{"compound": "Hf3Nb2Mo3N8", "space_group": "Pm", "system": "+3% uniaxial strain along [100]", "method": "PET-OMat-S (machine-learned potential)", "strain energy per atom [meV per atom]": 8.954, "uniaxial normal stress (compression negative) [GPa]": 8.439}
{"compound": "KLaZr₂O₆", "space_group": "Pmm2, no. 25", "method": "SevenNet-l3i5 (machine-learned potential)", "arithmetic mean of the Voigt and Reuss shear moduli [GPa]": 58.48, "Young's modulus (Voigt–Reuss–Hill average) [GPa]": 152.8, "Hill-averaged Poisson ratio": 0.307, "longitudinal wave speed c_L in a polycrystal [km s⁻¹]": 6.394, "transverse acoustic velocity v_T in polycrystalline form [km s⁻¹]": 3.376, "Θ_D (elastic) [K]": 457.9}